Simulation summary

We ran MACE-MPA-0+D3(BJ) (machine-learned potential) on Hf2PtS6 (space group #12) and found that its volume is 20 Å³/atom.
When the (001) surface of V8Mo3 (space group C2/m) (11.3 Å film) is calculated with DFT-HSE06 (remark: doubtful: it includes the strain energy of another functional's geometry), the surface energy is 3.1 J/m2.
We ran DFT-PBEsol on a (0001)-oriented surface of CoCu6 (space group #166) (t_film = 14.4 Å) and found that its work function is 5.0 eV.
When SrSnS3 (space group #148) is calculated with DFT-r2SCAN, the formation energy is -1.2 eV/atom.